Calculated properties

Co3NiCu2In2 (space group Fmmm) by PET-OMat-S (machine-learned potential) (remark: doubtful: the cell and its end members may not have kept one structure) → energy of mixing ΔE_mix (reference states: Ni2CuIn and Co2CuIn, both in space group P4/mmm) 10.52 meV atom⁻¹